[DFT-r2SCAN] CsI2 in C2/m, +2% biaxial strain in the (100) plane: maximum first-shell Cs–neighbour separation r_max = 4.429 Å, perpendicular strain ε⊥ along the (100) normal = -1.004 %
[DFT-PBEsol] Bi2Cs2O5 in P1, -0.75% uniaxial strain along [100] (remark: doubtful): maximum first-shell Cs–neighbour separation r_max = 3.609 Å
[DFT-r2SCAN] Cs3H2F in Immm, +1.5% biaxial strain in the (001) plane: maximum first-shell Cs–neighbour separation r_max = 3.203 Å, perpendicular strain ε⊥ along the (001) normal = -1.017 %
[DFT-HSE06] CsNa2Bi in Pmmn: maximum first-shell Cs–neighbour separation r_max = 4.904 Å